Computed values

amorphous InGaZnO4 of low density (5.24 g/cm³), Ga atom (bonded to 4 O at 1.83 to 1.87 Å), defect-free, quenched sample 2; r2SCAN with semicore states (remark: such values missed their lab check; a learned potential made the glass); quadrupole coupling C_Q of ⁷¹Ga 13.1 MHz